Computed values

KHgF3 [Pm-3m, cubic] by PBEsol+SOC (remark: doubtful: it includes the strain energy of another functional's geometry) -> formation enthalpy -1.92 eV per atom
InGa2Al3As6 [P3m1] by r2SCAN -> formation enthalpy -0.51 eV per atom
Ni3Au2AgGa2 [Amm2, orthorhombic] by PET-OMat-S (machine-learned potential) -> formation enthalpy -0.06 eV per atom
Al4PNSb2 [I-42m, tetragonal] by PBEsol -> formation enthalpy -0.34 eV per atom
Zr2TiMoN4 [P2/m, monoclinic] by PBEsol -> formation enthalpy -1.55 eV per atom
Mg4IrPtIn2 [P-6m2, hexagonal] by r2SCAN -> formation enthalpy -0.49 eV per atom
CuP2MoSe6 [C2] by r2SCAN+rVV10 -> formation enthalpy -0.22 eV per atom
Zn2CdSe3 [Cmc21, orthorhombic] by SevenNet-0+D3(BJ) (machine-learned potential) -> formation enthalpy -0.64 eV per atom